| formula | symmetry | system | theory | remark | result |
|---|---|---|---|---|---|
| gas-phase reaction SiH3(NC4H8) → SiH2 + pyrrolidine | - | NC4H8: pyrrolidino | CCSD(T)//PBE0-D3(BJ) | not checked against measurements; the saddle lies below the separated products | enthalpy of activation at 298 K (one step) 276.2 kJ mol⁻¹ |
| perovskite modification of BaTiO3 | - | P4mm film in (001) orientation, in-plane lattice locked to SrVO3, pseudocubic axes labeled so that a ≤ b | PBEsol | the same calculation in PBEsol on the r2SCAN+rVV10 structure missed its lab check | aa component of the electronic dielectric tensor 6.00; high-frequency relative permittivity ε_∞ in the b direction 6.00; c-axis electronic dielectric constant 5.01 |
| HfO2:Zr in the polar orthorhombic phase at 25% cation substitution, the dopants filling adjacent (100) cation planes in turn | - | Hf24Zr8O64 cell relaxed to zero stress, spatially uniform P reversal passing through the tetragonal configuration | HSE06 on r²SCAN+rVV10 geometries | - | calculated electronic band gap (at the transition state) 6.12 eV |
| TaC | Fm-3m | Si migration by the vacancy mechanism, on C's site, paired with a vacancy of C | r2SCAN | this method missed its lab check | activation energy of diffusion at a fixed vacancy concentration 3.16 eV |
| β-Si3N4(0001) with 6.0 OH and 6.0 NH per nm², carrying the product of O-H* + MoF6 → O-MoF5* + HF | - | reaction MoF5* + H2 → MoHF4* + HF, 1.50 nm² cell, gas at 10 Pa | transition-state theory on r²SCAN+rVV10 | not checked against measurements; the slab has a lower form | log10 of the site-normalized net reaction rate in s⁻¹ at 150 °C, with competing channels neglected -14.1; log10 of the site-normalized net reaction rate in s⁻¹ at 250 °C, with competing channels neglected -11.0; log10 of the site-normalized net reaction rate in s⁻¹ at 350 °C, with competing channels neglected -8.8; log10 of the site-normalized net reaction rate in s⁻¹ at 450 °C, with competing channels neglected -7.3 |
| gas-phase reaction Ir(C2H4)2Cp → Ir(C2H4)2 + Cp | - | - | PBE0-D3(BJ) | not checked against measurements | molar reaction enthalpy at 298 K 353.3 kJ mol⁻¹; reaction entropy at 298 K and 1 bar 196 J/(mol K) |
| surface step CHCHCHCHCHO* + O* → CHCHCHCHCO* + OH* on the (0001) face of cobalt | - | - | harmonic transition-state theory on r²SCAN+rVV10//rev-vdW-DF2 | the same calculation in rev-vdW-DF2 missed its lab check on barriers; its magnetic state may differ from rev-vdW-DF2's | log10 of the forward reaction rate per site in s⁻¹ at unit coverages and 200 °C 1.1; log10 of the forward reaction rate per site in s⁻¹ at unit coverages and 300 °C 3.3; log10 of the forward reaction rate per site in s⁻¹ at unit coverages and 400 °C 4.8; log10 of the reverse reaction rate per site in s⁻¹ at unit coverages and 300 °C 4.7 |
| amorphous multicomponent oxide with In, Ga and Zn cations in a mole ratio of 3:1:2 | - | O atom (bonded to 2 In, 1 Ga and 1 Zn; 3.09 Å from the defect) at interstitial H (charge -1; as H on metal; nearest metals In at 1.7 Å, Zn at 2.4 Å, Zn at 2.4 Å, Zn at 2.5 Å and In at 2.8 Å) | HSE06 on r²SCAN geometries | such values missed their lab check; a learned potential made the glass; usually not the lowest form at this charge | ¹⁷O C_Q -2.38 MHz |
| InMe3 adsorbed on α-cristobalite SiO2(101) with 4.9 single silanols per nm² | - | molecular adsorption, coverage 0.61 nm⁻² | ωB97M-V//r²SCAN+rVV10 | the same calculation in r2SCAN+rVV10 missed its lab check | E_slab+ads − E_slab − E_ads,free -0.85 eV |
| GaN (P63mc) with Sn on 2.78% of the Ga sites (1.2×10²¹ cm⁻³) | - | periodic array of neutral dopants, at the undoped r2SCAN lattice, no spin-orbit coupling | r2SCAN | not checked against measurements | relative band velocity at E_F (doped/undoped, with the dopant-array band-folding correction) 0.93; spectral weight of the band crossing E_F after unfolding 79 %; Sn contribution to the band at the Fermi level 8.2 %; host band weight on the substitution site before doping (at the Fermi surface) 1.0 % |
| N2 on Mo(110) with 10.7 preadsorbed F atoms per nm² | - | in-plane cell area 1.12 nm² | rev-vdW-DF2 | the layer rearranges into a higher form than its reference, and a lower one may exist; the layer has a lower arrangement that the search missed | closest N(ads)–Mo(surf) contact 2.06 Å; d(N–N) in the adsorbate 1.33 Å |
| clean Si(001)-2×1 | - | reaction GeH3SiH3(g) → GeH2SiH3* + H* (dissociative adsorption) at the two atoms of one dimer (bare Si and bare Si), 2.36 nm² cell | r²SCAN+rVV10 | not checked against measurements | adsorption energy E_ads of the reactant (negative = exothermic) -0.74 eV; reaction energy ΔE_r with respect to the isolated reactants -2.71 eV |
| pristine TiN(100) | - | reaction pyridine → C5H4N* + H* (by C-H scission, with the H going to the surface's N), at a gas pressure of 10 Pa, in a 1.16 nm² simulation cell | transition-state theory on rev-vdW-DF2//r²SCAN+rVV10 | this method missed its lab check on sticking probabilities; its electronic state is in doubt; the product can fall back, so it assumes a further step that takes 1 s; with estimated vibrations | log10 of the site-normalized net reaction rate in s⁻¹ at 150 °C, with competing channels neglected -12.7; log10 of the site-normalized net reaction rate in s⁻¹ at 250 °C, with competing channels neglected -12.8; log10 of the site-normalized net reaction rate in s⁻¹ at 350 °C, with competing channels neglected -12.8; log10 of the site-normalized net reaction rate in s⁻¹ at 450 °C, with competing channels neglected -12.7 |
| Hf-doped brookite TiO2 (2 Hf on Ti sites per 8 f.u.) | - | single SQS, relaxed to zero stress | r²SCAN+rVV10 | this method missed its lab check; these methods wrongly put other TiO2 phases below rutile; the brookite cell's phonons weren't tested | energy relative to rutile -21.4 meV per formula unit |
| TiSi | Pnma, orthorhombic | (011) face, outer planes as cut: Ti2/Ti2/Si2/Si2 at depths of 0.0/0.7/1.5/2.1 Å, axes: 6.5 × 3.6 × 5.0 Å | optB88-vdW//rev-vdW-DF2 | not checked against measurements | surface energy per unit area (at mid-range chemical potentials) 3.18 J/m² |
| vacancy-compensated Mg-doped Hf0.5Zr0.5O2 (monoclinic, P21/c) with 6.25% Mg on cation sites and 3.12% vacancies on O sites | - | stress-free, Hf15Zr15Mg2O62 SQS supercell, one configuration | r²SCAN+rVV10 | not checked against measurements | ε_∞ (mean) 4.58 |
| gaseous BH2(NEt2) | - | name: (diethylamino)borane | PBE0-D3(BJ)//ωB97X-D3(BJ) | - | vertical ionization energy 9.18 eV |
| clean (110) surface of tungsten | - | C atom (in C8H22MoN4; bonded to 2 H and N, and to W of the surface) of reacted Mo(NMe2)4 (split into C8H22MoN4 (on W) and 2 × H (on W)), adsorbed at an areal density of 0.88/nm² | RPBE ΔSCF on r²SCAN+rVV10 geometries | its lab check passed, but had no case like this; other products may be lower | carbon 1s electron binding energy below the Fermi level after calibration against a single experimental peak 283.79 eV |
| Cs adatom on free-standing graphene with a divacancy having 4 edge C atoms substituted by N | - | - | rev-vdW-DF2 on r²SCAN+rVV10 geometries | the same calculation in r2SCAN+rVV10 missed its lab check | binding energy at the most stable site, relative to the free atom (positive = bound) 3.13 eV; transition-state energy relative to the isolated atom, for passage through the sheet 4.57 eV; energy change from an adatom on the pristine sheet to the most stable site -1.60 eV; energy relative to an adatom on the pristine sheet at the transition state for passing through 6.10 eV |
| Cl2/α-Al2O3(0001) (clean surface) | - | molecular adsorption, coverage 0.73 nm⁻² | r²SCAN+rVV10 | not checked against measurements; at best metastable, as a reacted form is lower in r2SCAN+rVV10 | E_slab+ads − E_slab − E_ads,free -0.67 eV |
| fluorinated β-Ga2O3(010) with 11.6 F/nm² | - | ligand transfer F* + AlCl(CH3)2 → Cl* + AlF(CH3)2, which hands Cl to a top Ga atom (originally bonded to 3 F and 2 O; already with 1 Cl in place of as many F), surface area of 1.37 nm² per cell | RPBE//r²SCAN+rVV10 | r2SCAN+rVV10 missed its lab check on barriers; a higher saddle may lie on the way; other bonds change too; the ligand ends on another atom; the surface is metastable, as it has a lower form | overall barrier including desorption (largest rise from any state to a later one) 0.50 eV |
| interstitial Li solute atom in hydrogenated amorphous silicon carbonitride SiCN:H (21% H) | - | q = +1, mean over supercells | DD-PBE0 on r²SCAN geometries | not checked against measurements; the glass is a bond-switching model; the guest binds to a flaw of the glass in some cells | barrier to diffuse 10 Å from its lowest-energy site 1.38 eV |
| freestanding (001)-oriented Hf0.5Zr0.5O2 thin film 5 cation layers thick, cut from the ferroelectric orthorhombic Pca2_1 phase | - | bulk P_s along c, interleaved Hf and Zr atomic layers, nothing adsorbed, faces named from the direction of P_s as cut | r²SCAN+rVV10 | not checked against measurements; the film left that phase as it relaxed, and what it became depends on the search | average bond length d_avg in cation layer 1 counted from the face on the positive side of the polarization 2.055 Å; average bond length d_avg in cation layer 2 counted from the face on the positive side of the polarization 2.113 Å; average bond length d_avg in cation layer 3 counted from the face on the positive side of the polarization 2.119 Å; average bond length d_avg in cation layer 4 counted from the face on the positive side of the polarization 2.095 Å; average bond length d_avg in cation layer 5 counted from the face on the positive side of the polarization 2.043 Å |
| H2O/2OH defect from one additional water molecule in amorphous In-Ga-Zn-O (cation composition 1:1:2) | - | at a site beside a void where it rests at charge 0 as two hydroxyls, with O bonded to Ga at 1.87 Å, Zn at 2.03 Å, and O bonded to Zn at 2.04 Å, Zn at 2.19 Å, In at 2.19 Å | HSE06 | a learned potential made the glass; not checked against measurements, and a related check on crystals missed; one site in one model; includes a lasting rearrangement of the glass | energy difference ΔE (two hydroxyls minus intact molecule) -0.33 eV |
| C16 RhZr2 | - | r2SCAN-optimized geometry | LAK + Boltzmann transport with a constant mean free path | the same calculation in r2SCAN missed its lab check; the lattice has imaginary phonons at 295 K in one or more functionals | apparent carrier concentration from the magnitude of the mean Hall coefficient at 295 K 8.33 ×10²² cm⁻³; carrier Hall mobility normalised to a mean free path of 1 nm at 295 K 0.685 cm2/V·s |
| bare copper(111) | - | Si2Cl6 adsorbed, at a gas pressure of 10 Pa, in a 0.88 nm² simulation cell | transition-state theory on rev-vdW-DF2//r²SCAN+rVV10 | this method missed its lab check on desorption; a lower, reacted state exists | log10 of the equilibrium fractional coverage by the intact molecule at 250 °C, ignoring reactions -9.2 |
| hexagonal SiC (4H, P6₃mc) with 1.3×10²¹ Sn atoms/cm³ occupying 2.78% of the C positions | - | periodic array of neutral dopants, site beside 4 Si (hexagonal), at the undoped r2SCAN lattice, site symmetry 3m | r2SCAN | not checked against measurements; another form is close in energy, and other methods may prefer it | relative change in lattice parameter c on relaxing the cell 1.145 %; strain normal to the c axis if the cell were allowed to relax 1.064 %; solute lattice expansion coefficient (linear strain per solute number density) 8.12 Å³; calculated band gap change due to dopant-induced lattice strain alone -0.002 eV |
| a Si vacancy near the interface of SiO2 on 4H-SiC(11-20) | - | 3.8 Å into the 4H-SiC from interface 2, at a site bonded to 4 C | TASK | one site in one model; a metastable level in HSE06; the defect moves or rebonds away from this site; the same calculation in HSE06 missed its lab check | position of the +1/-1 charge transition level relative to the valence-band maximum of 4H-SiC 1.38 eV |
| isolated neutral Ar–Tl atom pair | - | lowest-lying electronic state obtained | scalar-relativistic r²SCAN | - | energy of the next electron configuration found above the lowest at 0.3 Å separation 0.04 eV; energy of the next electron configuration found above the lowest at 0.35 Å separation 0.58 eV; energy of the next electron configuration found above the lowest at 0.4 Å separation 0.08 eV; energy of the next electron configuration found above the lowest at 0.45 Å separation 0.32 eV; energy of the next electron configuration found above the lowest at 0.5 Å separation 0.52 eV; energy of the next electron configuration found above the lowest at 0.6 Å separation 0.32 eV |
| the gas-phase dissociation SiBr2I⁻ → SiBrI⁻ + Br | - | - | ωB97M-V//ωB97X-D3(BJ) | not checked against measurements | D(0 K) 3.78 eV |
| amorphous-phase Ta3N5 | - | reaction Ta-N + H2O → Ta-OH + H-N of one molecule with one Ta-N bond, mean value for 3 representative bonds | r²SCAN+rVV10 | this method missed its lab check on reaction energies; a learned potential made the glass; the search is unsure in glasses with a metal; many such bonds gave no path; at some sites the attacked bond doesn't fully break | product-state energy with the free molecule plus empty glass as the zero of energy (negative = more stable) -0.85 eV |
| amorphous indium gallium oxide (1:2 In:Ga) with one O replaced by Cl | - | charge -1, as a chloride ion, with two electrons trapped near it, with Cl bonded to Ga at 2.26 Å, In at 2.68 Å, In at 2.76 Å | r2SCAN | a learned potential made the glass; in a larger cell the conduction band may take its electrons | ω_max of the defect (harmonic, host fixed) 280 cm-1; Bader charge q_Bader of that Cl -0.66 e |